Calculated properties

## Ta3Mo (No. 225)
GGA-PBE results
bulk modulus B: 210 GPa

## CsZnBAsPO8 (No. 1)
MACE-MPA-0 (machine-learned potential) results
bulk modulus B: 26 GPa